HZO (Pc, No. 7), oxygen-site nitrogen (N_O), at an O site coordinated by 1 Hf and 2 Zr (mean distance 2.11 Å), magnetic moment 0 μB in charge state +3 and 1 μB in charge state +2, metastable configuration in charge state +2 by DD-r2SCAN (remark: it has rearranged away from the named sites; a lower electronic state was found; the host also self-traps holes; such values missed their lab check) -> vertical photoionisation energy for hole release from charge state +3 5.66 eV
SnCl4/monoclinic HfO2(-111) adsorption system, bare surface, molecular adsorption, coverage 0.76 nm⁻² by RPBE-D3//r2SCAN+rVV10 (remark: not checked against measurements) -> ΔE_ads (negative means binding) -1.99 eV
amorphous oxide with a metal composition of In:Ga:Zn = 2:3:1, O atom (bonded to 1 In and 2 Ga; 3.68 Å from the defect) at an O vacancy (charge +2; the missing O was bonded to 2 In, 1 Ga and 1 Zn; nearest metals In at 2.3 Å, Zn at 2.3 Å, In at 2.9 Å, Ga at 2.9 Å and Ga at 3.4 Å) by HSE06 on r2SCAN geometries (remark: such values missed their lab check; a learned potential made the glass) -> nuclear quadrupole coupling constant C_Q of ¹⁷O 4.42 MHz
gaseous Si(SH)3, name: tris(sulfanyl)silicon by binary-encounter-Bethe (BEB) theory on Hartree-Fock orbitals with an ωB97M-V threshold (remark: this method missed its lab check) -> maximum total electron-impact ionization cross section 15.0 Å²
amorphous indium-zinc oxide (2:1 In:Zn), O atom (bonded to 2 In and 1 Zn; 2.59 Å from the defect) at interstitial H (charge +1; as a hydroxyl; nearest metals Zn at 2.4 Å, In at 2.8 Å, In at 2.8 Å, In at 2.9 Å and In at 3.2 Å) by LAK on r2SCAN geometries (remark: such values missed their lab check; a learned potential made the glass) -> nuclear quadrupole coupling constant C_Q of ¹⁷O 2.55 MHz
theta-Al2O3 (C2/m), Mo migration by the interstitial mechanism, path: the lowest for long-range travel along one line, charge +2 by HSE06 (remark: not checked against measurements) -> migration barrier Em 0.93 eV
O vacancy with 2 N in place of 2 O beside it near the interface of orthorhombic Hf0.5Zr0.5O2(100) on amorphous SiO2, at a depth of 0.7 Å in orthorhombic Hf0.5Zr0.5O2, measured from interface 1 by HISS (remark: one site in one model; shallow levels aren't counted; involves a charge at which two N have bonded as N2 or its anion; the defect moves or rebonds away from this site; includes a wider rearrangement of the stack; its depth differs with its charge) -> lowest-energy charge state with the Fermi level at the valence-band maximum of orthorhombic Hf0.5Zr0.5O2 6 e, stable charge state with the Fermi level at the CBM of orthorhombic Hf0.5Zr0.5O2 0.00 e
loss of one Si atom from adsorbed SiHSi to the Rh(100) surface, leaving SiH* and Si* by r2SCAN+rVV10//rev-vdW-DF2 (remark: not checked against measurements; an adsorbate has partly split) -> reaction energy for separately adsorbed reactants and products -0.14 eV
amorphous oxide with a metal composition of In:Ga:Zn = 1:1:4, Ga atom (bonded to 4 O; 3.56 Å from the defect) at interstitial H (charge -1; as H on metal; nearest metals Zn at 1.6 Å, Zn at 1.8 Å, Zn at 2.7 Å, Zn at 3.0 Å and Ga at 3.1 Å) by r²SCAN (remark: not checked against measurements; a learned potential made the glass; usually not the lowest form at this charge; without the cell's charged background, about 0.2 eV higher per unit of positive charge; with the core hole its sign may differ) -> initial-state Ga 1s core-level shift (CLS) from the mean Ga binding energy in the defect-free film -0.03 eV, initial-state chemical shift of the Ga 1s XPS binding energy from the same atom's defect-free value -0.01 eV
amorphous Ga-Zn oxide (Ga:Zn = 1:5), O atom (bonded to 1 Ga and 3 Zn; 3.32 Å from the defect) at interstitial H (charge +1; as a hydroxyl; nearest metals Zn at 2.5 Å, Zn at 2.5 Å, Ga at 2.7 Å, Zn at 2.9 Å and Zn at 3.3 Å) by r²SCAN (remark: such values missed their lab check; a learned potential made the glass; the sign means little, as η is near 1) -> nuclear quadrupole coupling constant C_Q of ¹⁷O -2.63 MHz, EFG asymmetry parameter η 0.94
2×1-reconstructed Si0.5Ge0.5(100) surface, one F per dimer atom, etch step (*Ge)(*GeF)(*Si)SiF + F(g) → (*GeF)(*Si)SiF2 + *Ge• (F• breaking the Si-Ge back bond, from the Si side), site with one Si atom initially bonded to one F (1.59 Å), one Si (2.36 Å) and two Ge (2.39, 2.47 Å), 1.22 nm² surface cell by rev-vdW-DF2//r2SCAN+rVV10 (remark: not checked against measurements; its electronic state is in doubt; one random arrangement of the alloy) -> energy change from the separated reactants to the product -4.03 eV
beta-gallium(III) oxide (C2/m, No. 12), gallium-site tin paired with gallium-site zinc (Sn_Ga–Zn_Ga), charge +1, spin 1/2, on the Ga site with 4 O at a mean 1.84 Å and the Ga site with 6 O at a mean 2.00 Å, about Cs symmetry, nucleus: O with 1 Zn at 2.02 Å and 2 Ga at 2.05 Å, with the most spin by HSE06 -> isotropic part of the ¹⁷O hyperfine tensor -51.1 MHz, anisotropic ¹⁷O hyperfine coupling constant b (A∥ = a + 2b) -129 MHz, ¹⁷O NQCC -13.8 MHz, EFG asymmetry parameter η 0.01, integrated spin magnetization in the atom's Voronoi volume 0.874 electrons, PAW-sphere s spin population of the atom 0.013 electrons